Computed values

Task: estimate the rev-vdW-DF2 result for adsorbed H on F-precovered (18.9 nm⁻²) Si-terminated RhSi(011) of MnP type (cell axes ordered b < a < c) (1.58 nm² of surface per periodic cell) (remark: the surface itself rearranges; the layer rearranges into a lower form than its reference; an adsorbed state may be short-lived; may include a further rebuilding of the surface).
Answer: minimum adsorbate–surface H–Rh distance 1.73 Å